Calculated properties

[RPBE] HgMg2STe2 (P3m1, trigonal): cell volume per atom = 32 A^3/atom
[LDA] ordered Sc0.8In0.2N (Immm, orthorhombic): cell volume per atom = 11 A^3/atom
[PBE] Ga2GeO7Si (Cm, monoclinic) (remark: doubtful: it relaxed to a cell whose proportions differ from the given one's by over 8%): cell volume per atom = 12 A^3/atom
[r2SCAN] ordered Ge0.75Si0.25O2 (Cmmm, orthorhombic), +1.5% equibiaxial strain in (001): cell volume per atom = 9 A^3/atom